Within r²SCAN+rVV10, the Hf-Ni-Bi compound HfNiBi (Pmma) is found to have a magnetic moment of 0.00 Bohr magnetons per atom.